Calculated properties

Calculations on a pair made of a fluorine interstitial and a hydrogen interstitial defect (F_i–H_i) in fluorite calcium fluoride (charge 0) with r²SCAN (remark: such values missed their lab check, which had only other elements) yield a Ca 2p binding-energy shift from the defect-free crystal in the initial-state approximation (average of 3 atoms 2.9 Å from the defect center) of 0.19 eV.